Computed values

tetragonal CrRh5 (P4/mmm); PBEsol; atomic volume 13.1 Å³/atom
orthorhombic Y2CrFeIn (Pmma), 2/2 SL; PBEsol; Debye temperature from elastic wave velocities 271.1 K
cubic TiTaRe4 (F-43m); r²SCAN; computed band gap E_g 0.00 eV
Ta3Ti3Ge2 (R-3), 2 + 2 superlattice; PBEsol; mean density of states in a window of roughly ±0.4 eV centred on E_F 1.198 states/eV per atom
tetragonal VZnCd2 (P4/mmm); LDA; mean density of states in a window of roughly ±0.4 eV centred on E_F 0.695 states/eV per atom
hexagonal MoRuCo (P63/mmc); LDA; atomic volume 12.5 Å³/atom
orthorhombic Sn3SSeTe (Imm2); r²SCAN; mass per unit volume 5.743 g cm⁻³; mean nearest-neighbour distance 2.864 angstrom; unit cell dimension a 4.247 angstrom; length of lattice vector b 6.123 angstrom; lattice parameter c 13.23 angstrom; average nearest-neighbor distance around Sn (CN = 6) 3.073 angstrom
triclinic Cu2InAlS2Te2 (P1); SCAN (remark: doubtful: it includes the strain energy of another functional's geometry); heat of formation -0.54 eV/atom
ScInAl2Sb4 (P3m1), 2 + 2 superlattice; r²SCAN; mass per unit volume 5.005 g cm⁻³; mean nearest-neighbour distance 2.707 angstrom; unit cell dimension a 4.302 angstrom; lattice parameter c 29.01 angstrom; average nearest-neighbor distance around Sc (CN = 6) 3.034 angstrom; average nearest-neighbor distance around In (CN = 6) 3.084 angstrom
tetragonal HfCrCu6 (P4/mmm), 1/1 SL; r²SCAN; total magnetic moment per atom 0.59 μB/atom
trigonal YLuH2ClI3 (P3m1), 2/2 SL; MGGAC; harmonic average of the effective mass of holes over crystal directions 1.483 mₑ
tetragonal ScInN2 (P-4m2), 1/1 SL; LDA; electron effective mass m* 0.28 mₑ